Q: What does HSE06 give for the C_Al-La_Al complex in α-Al2O3 (space group R-3c, no. 167) (charge +2, spin 1/2, about C1 symmetry, nucleus: O with 3 Al at 1.79 to 1.98 Å, 2.08 Å from the atom with the most spin) (remark: the sign means little, as η is near 1)?
A: The ¹⁷O quadrupole coupling constant is 7.14 MHz and the quadrupolar asymmetry parameter η_Q is 0.95.

Task: estimate the DD-PBE0 on HSE06 geometries result for Sc on Hf's site next to W on Hf's site in monoclinic HfO2 (space group P21/c) (charge +2, spin 1/2, about C1 symmetry, nucleus: O with 3 Hf at 2.04 to 2.18 Å, 2.74 Å from the atom with the most spin) (remark: the sign means little, as η is near 1).
Answer: ¹⁷O quadrupole coupling constant -1.43 MHz